{"compound": "Fr2US3", "space_group": "C2/m", "method": "r2SCAN+rVV10 shifted to the HSE06 gap", "n(589 nm) nearly ⊥ ab": 2.11, "refractive index along the b axis at 589 nm": 2.23, "refractive index at 589 nm for light polarized at 7° to a": 2.29}
{"compound": "Sc4Rh2PdAu", "space_group": "R-3m", "method": "r2SCAN meta-GGA", "unscreened Drude plasma frequency ħω_p [eV]": 5.99, "lowest plasmon frequency [eV]": 11.89, "−ε1/ε2 at 633 nm": 0.71, "fraction of incident sunlight absorbed by an opaque specimen [%]": 38, "visible transmittance T_vis at a film thickness of 10 nm [%]": 54, "spectral width of the hyperbolic regime [eV]": 0.00}